DFT results

Within PBEsol, Sc-substituted Pbca ZrO₂ (antipolar orthorhombic), Sc/(all cations) = 6.25%, compensating O vacancy site fraction = 1.56% (epitaxially strained to the (001) plane of the polar phase at -3% biaxial strain, in its own lowest-energy orientation, single Zr₃₀Sc₂O₆₃ SQS) (remark: not checked against measurements) is found to have a calculated band-gap energy (counting any defect levels) of 3.5 eV.
Within optB88-vdW//r²SCAN+rVV10, Mo(C6H6)2 adsorbed on native copper oxide modeled as Cu₂O(100) with 5.6 bridging OH nm⁻² (supercell area of 1.43 nm²) (remark: not checked against measurements; a structure isn't fully relaxed) is found to have an energy change on adsorption of the intact molecule (negative if bound) of -0.94 eV.
An oxygen divacancy (VO–VO) in monoclinic InGaZnO₄ (IGZO) (P2/m, #10) (cation-ordered structure, O site coordinated by 1 Ga + 3 In (mean distance 2.15 Å) and O site coordinated by 1 Ga + 3 In (mean distance 2.15 Å), total magnetic moment 1 μB for q = +3 and 0 μB for q = +2) was studied in DD-r²SCAN + one-dimensional multiphonon theory with HSE06 coupling (remark: one charge is never the lowest (negative U); from an extrapolated curve; near or past the s-wave limit, so it only shows fast capture; such values missed their lab check badly, and real capture can be far faster), where its direct non-radiative multiphonon capture cross-section for electrons at 300 K, defect initially in charge state +3 equals 5.5e-16 cm².
F interstitial at the Σ3 (112)[11̄0] symmetric tilt grain boundary in CsCl-type RhAl (area per solute atom of 0.87 nm²) was studied in RPBE (remark: not checked against measurements), where its E_seg at the most stable site, relative to a bulk RhAl interstitial site (negative = bound) equals -1.48 eV.
An O atom (of a hydroxyl; neighbours Zn at 1.99 Å (which has 4 O), In at 2.13 Å (5 O), Zn at 2.41 Å (5 O); H at 1.000 Å; 1.0 Å from the defect) at interstitial H (charge +1; as a hydroxyl; nearest metals Zn at 2.4 Å, Zn at 2.4 Å, In at 2.6 Å, Zn at 2.8 Å and Zn at 2.9 Å) in amorphous In-Ga-Zn oxide (In:Ga:Zn = 3:1:1) (1 eV broadening, energy scale calibrated to ZnO's measured peak) was studied in r²SCAN with half a core hole (remark: such values missed their lab check; a learned potential made the glass), where its rising-edge energy at 0.25 Mb in the O K-edge absorption spectrum equals 532.76 eV, its centre of gravity of the oxygen K-edge X-ray absorption spectrum over 528–548 eV equals 540.16 eV, its O K-edge XAS peak position (1st of 4 peaks) equals 534.9 eV, its O K-edge NEXAFS peak energy (2nd peak out of 4) equals 539.1 eV, its position of the 3rd of 4 oxygen K-edge X-ray absorption peaks equals 541.1 eV and its energy position of peak 4 of 4 in the O K-edge X-ray absorption near-edge structure equals 545.9 eV.
O vacancy with added F near the amorphous SiO₂/amorphous InGaZnO₄ interface (model 2) (6.6 Å deep in a-InGaZnO₄, measured from interface 1) was studied in HSE06 (remark: one site in one model; a nearby site is lower; a lower state of another sort isn't counted; a lower structure may be missing; not checked against measurements), where its binding energy relative to interstitial F 7.0 Å into amorphous InGaZnO₄, bound positive, Fermi level at the amorphous InGaZnO₄ valence band edge equals -0.22 eV and its binding energy (positive if bound) relative to interstitial F 7.0 Å into the amorphous InGaZnO₄, Fermi level at mid-gap of amorphous InGaZnO₄ equals 2.86 eV.
A C atom (in C3H9O3Si; bonded to 3 H and Si; one of 2 alike) of the adsorbed product of the step O-SiMe3* + O3 → O-SiMe2(CH2-OOOH)* (earlier: SiMe3(NMe2) binds at O-H and loses NMe2 as HNMe2) on α-cristobalite SiO₂(101) with 4.9 Q³ silanols/nm² (surface concentration Γ = 0.61 nm⁻²) was studied in r²SCAN ΔSCF on r²SCAN+rVV10 geometries (remark: not checked against measurements; the product may have lower forms), where its C 1s CLS (reference: C bonded to 3 H and 1 Si in gaseous TMSDMA) equals -0.01 eV, its initial-state C 1s CLS (ref.: C bonded to 3 H and Si in gas-phase DMATMS) equals 0.60 eV and its relaxation contribution to the C 1s XPS chemical shift (referenced to C with 3 H and one Si as bonded neighbors in TMSDMA vapor) equals -0.61 eV.
The reaction [C2H2N3]* + MoO2Cl2 → Cl* + [C2H2N3]MoO2Cl at a full inhibitor layer of 1,2,4-triazole (bound by triazole + NH2* → C2H2N3* + NH3; 3.4 per nm²), less one molecule per cell, on a-Si₃N₄ with an areal density of 4.3 per nm² for NH₂ and 4.3 per nm² for NH (supercell area of 1.16 nm²) was studied in r²SCAN+rVV10 (remark: not checked against measurements; its edge-sharing tetrahedra may be unusually reactive; one patch of a glass that a learned potential made; the slab has a lower form), where its saddle-point energy relative to the isolated reactants equals 1.38 eV, its energy barrier with respect to the adsorbed state equals 2.83 eV, its reaction energy before product desorption, relative to the separated reactants equals -0.38 eV and its energy of the separated products relative to the separated reactants equals 0.37 eV.